First-principles data

lone Cu ad-atom on Zr(0001) by PBEsol -> distance to the nearest Zr atom (at its lowest site) 2.66 Å, height above the clean surface's outermost atom (at its lowest site) 1.86 Å, magnitude of its Hirshfeld spin moment (at its lowest site) 0.00 μB, energy in the hcp hollow less that in the fcc hollow 0.034 eV